DFT-LDA gives 3R-MoTe₂ (space group R3m, #160) (remark: doubtful: it includes the strain energy of another functional's geometry) an energy difference ΔE with respect to the trigonal prismatic 2H phase of 4.87 meV atom⁻¹.